DFT results

* CsCuPo3Th (space group No. 63): r2SCAN+rVV10 total magnetic moment per atom 0.00 Bohr magnetons per atom
* Ni25Y3 (space group No. 164): DFT (r2SCAN) (remark: the magnetic order is undecided) total magnetic moment per atom 0.47 Bohr magnetons per atom
* Ni4VW3O16 (space group C2): DFT (r2SCAN) (remark: the magnetic order is undecided) total magnetic moment per atom 0.04 Bohr magnetons per atom
* CsIr2La2Si8 (space group No. 65): DFT (r2SCAN) total magnetic moment per atom 0.00 Bohr magnetons per atom
* Pd8Th (space group No. 139): DFT (r2SCAN) total magnetic moment per atom 0.00 Bohr magnetons per atom
* B2PtTi2 (space group No. 65): DFT (r2SCAN) total magnetic moment per atom 0.00 Bohr magnetons per atom
* Lu3Ni2Y3 (space group No. 38): DFT (r2SCAN) (remark: the magnetic order is undecided) total magnetic moment per atom 0.27 Bohr magnetons per atom
* La10NaNi2ORu8Si8 (space group No. 38): DFT (r2SCAN) (remark: the magnetic order is undecided) total magnetic moment per atom 0.04 Bohr magnetons per atom
* FNb2O12P2Ta (space group No. 14): r2SCAN+rVV10 total magnetic moment per atom 0.00 Bohr magnetons per atom
* MgSi2Sr2 (space group No. 127): DFT (r2SCAN) (remark: the magnetic order is undecided) total magnetic moment per atom 0.11 Bohr magnetons per atom
* modderite (AsCo): DFT (r2SCAN) total magnetic moment per atom 0.17 Bohr magnetons per atom
* Hg3Ni (space group No. 67): DFT (r2SCAN) total magnetic moment per atom 0.00 Bohr magnetons per atom